First-principles data

formula; symmetry; case; method; remark; result
Ru(10-10) whose terrace holds 1.1 Cl atoms per nm²; -; etch step *RuCl + *Cl → RuCl2(g) (the Ru is an adatom, and takes Cl from the terrace), 0.92 nm² surface cell; r²SCAN+rVV10; "r2SCAN+rVV10's magnetism here may be an artefact; the saddle may be that of another motion"; "Ru-Cl distance at the transition state (a bond that the reaction forms) 3.36 Å; Ru-Cl distance at the transition state (a bond that the reaction breaks) 3.45 Å; lower bound on the transition state's imaginary frequency 72 cm-1"
defective α-AlF3(01-12) surface with one AlF3 added as an ad-unit; -; reaction Al* + 3 F* + 2 Htfac(g) → AlF(tfac)2(g) + 2 HF(g) (tfac = trifluoroacetylacetonate) at the added Al atom (originally bonded to 5 F), 1.92 nm² surface cell; rev-vdW-DF2//r²SCAN+rVV10; r2SCAN+rVV10 missed its lab check on which materials etch; overall reaction energy per atom removed 2.03 eV
fluorinated monoclinic HfO2(-111) surface at a F coverage of 18.3 nm⁻²; -; ligand transfer F* + PCl3 → Cl* + PFCl2, which hands Cl to a top Hf atom (originally bonded to 5 F and 3 O), 1.31 nm² surface cell; HSE06-D3(BJ)//r²SCAN+rVV10; "r2SCAN+rVV10 missed its lab check on barriers; a lower path may exist; other bonds change too; the product has a lower form; the starting site has a lower form; the surface is metastable, as it has a lower form"; overall barrier (largest rise from any state to a later one, desorption included) 1.68 eV
the aqueous cleavage of the Si-O bond of SiF3-OAl(OH)3⁻ (a cluster model of a silicate of Al) by OH⁻; -; 3 further explicit waters, etchant at 1 mol/L, an alternative to the lowest path found, associative path; ωB97M-V/SMD//B3LYP-D4; "this method missed its lab check; continuum solvation is poor at so high a charge; the metal has fewer neighbors than in many solids, so may react far more easily than its film; the metal may hold too few waters; forms with a further bridge, which can be much lower, were left out"; Gibbs energy barrier at 25 °C (largest rise from the reactants or any minimum reached first) 66.5 kJ/mol
bare RuO2(110); -; ordered monolayer of the sulfonic acid C8H18O3S (R-SO3H → RSO3* + H*, R = octyl, H* on a surface anion), 5.1 molecules per nm², 2 per cell; BEEF-vdW on rev-vdW-DF2 geometries; "this kind of calculation missed its lab check; r2SCAN+rVV10's magnetism here may be an artefact; such changes were mostly too negative; not every molecule is bonded to the surface; protons moved, so the layer isn't quite the equation's product; without spin, though the layer may be magnetic"; change in work function on coating -0.73 eV
amorphous In-Ga-Zn oxide (In:Ga:Zn = 2:1:3); -; "Ga atom (neighbours O at 1.82, 1.85 and 1.86 Å; H at 1.67 Å; nearest metal Zn at 2.94 Å; 1.67 Å from the defect) at an O vacancy holding one H (charge -1; as H on metal; the missing O was bonded to 1 Ga and 3 Zn; nearest metals Ga at 1.8 Å, Zn at 1.9 Å, Zn at 2.5 Å, Zn at 2.9 Å and Zn at 3.3 Å)"; HSE06 on r²SCAN geometries; "such values missed their lab check; a learned potential made the glass; it may ionize in a larger cell; metals trap two of the electrons, and in HSE06 such forms are almost never as stable as charge +1; the sign means little, as η is near 1"; "quadrupole coupling C_Q of ⁷¹Ga -16.1 MHz; field-gradient asymmetry η 0.91"
Si-Si + 2Cl complex at a regular bond near the nitrided SiO2/Si(001) interface; -; depth in Si = 1.2 Å, relative to interface 1; r2SCAN; "one site in one model; a metastable level in HSE06; includes a wider rearrangement of the stack; the defect moves or rebonds away from this site; the same calculation in HSE06 missed its lab check"; transition level above valence band of Si (+2/+1) 0.09 eV
InGaZnO4 (IGZO); #10; vacancy on the indium sublattice paired with an aluminum-on-zinc substitution, with an ordered cation distribution, In sublattice site surrounded by 6 O at 2.19 Å on average, net spin moment 1 μB when the charge is -1 and 0 μB when it is -2; HISS; such values missed their lab check; "vertical emission energy if radiative (electron capture at charge -1) 0.79 eV; vertical photoionization energy (electron release from charge -2) 3.45 eV; vertical emission energy if radiative (hole capture at charge -2) 0.60 eV; vertical photoionization energy (hole release from charge -1) 3.25 eV"
a-In–Ga–Zn–O with cation ratio In:Ga:Zn = 1:2:1; -; O atom (bonded to 3 In and 1 Zn at 1.96 to 2.24 Å), no defects, quench #5; LAK on r²SCAN geometries; "such values missed their lab check; a learned potential made the glass"; quadrupole coupling C_Q of ¹⁷O -1.88 MHz
Cl at an interstitial site in amorphous In-Ga-Zn oxide (In:Ga:Zn = 1:1:4 at. ratio); -; at a site where it rests at charge -1 as a chloride ion, with Cl bonded to Zn at 2.45 Å, Zn at 2.49 Å, Zn at 2.65 Å, Zn at 2.76 Å, Fermi level at the conduction band minimum, against ½Cl2; HSE06 (relaxed in HSE06); "a learned potential made the glass; not checked against measurements; one site in one model; includes a lasting rearrangement of the glass"; formation energy (charge -1) -0.93 eV
individual B atom on the (100) surface of Rh; -; -; PBEsol; not checked against measurements; adsorption energy from the free atom (negative if bound) -8.037 eV
monoclinic HfO2(010) film with Mo(110) top and bottom electrodes and 5.6 × 10¹⁴ cm⁻² of extra oxygen; -; "Hf atom (bonded to 5 O at 1.99 to 2.41 Å and 1 Mo at 3.44 Å; 2.0 Å from the defect's centre; 2.6 Å into the monoclinic HfO2(010) from the electrode's outer plane) at an O vacancy (1.7 Å into the monoclinic HfO2(010) from the electrode's outer plane) in a stack"; LAK ΔSCF on r²SCAN geometries; "atoms' shifts narrowly missed their lab check; one small model of the interface; without the defect, a final state screened by an electron from the metal, up to 1 eV under the poorly screened one; a final state screened by an electron from the metal, up to 1 eV under the poorly screened one; the frozen core made Hf's shifts 21% too large in test molecules"; core-level Hf 4f binding-energy shift (relative to the same atom without the defect) -0.16 eV